Calculated properties

Calculations on an O atom (neighbours Zn at 1.97 Å (which has 4 O), Zn at 1.98 Å (4 O), In at 2.15 Å (5 O), In at 2.22 Å (6 O); 2.53 Å from the defect) at an O vacancy (charge +1; the missing O was bonded to 2 In and 1 Zn; nearest metals In at 2.0 Å, In at 2.0 Å, Zn at 2.2 Å, Zn at 3.1 Å and Ga at 3.1 Å) in InGaZnO₄ in a low-density amorphous state at 5.24 g/cm³ with HSE06 on r²SCAN geometries (remark: a learned potential made the glass; this form is never the stable one in HSE06) yield a s contribution to the local spin moment in the PAW sphere of 0.008 electrons and a spin-up minus spin-down p occupancy of the atom's PAW sphere of 0.057 electrons.